Computed values

gas-phase ion-pair formation e⁻ + SiMe3(NEtMe) → SiMe3⁻ + NEtMe⁺ (rearranged) + e⁻ by ωB97M-V//ωB97X-D3(BJ) (remark: not checked against measurements) → thermochemical threshold energy at 0 K 8.37 eV
*Rh(C$_{2}$H$_{5}$)Cl$_{2}$ → *Rh(C$_{2}$H$_{4}$)Cl$_{2}$ + *H over Rh(111) by harmonic transition-state theory on RPBE//rev-vdW-DF2 → log10 of the forward rate constant in s⁻¹ (200 °C) 5.9, log10 of the forward rate constant in s⁻¹ (300 °C) 7.1, log10 of the forward rate constant in s⁻¹ (400 °C) 8.0, log10 of the backward rate constant in s⁻¹ (300 °C, per site at unit coverages) 3.4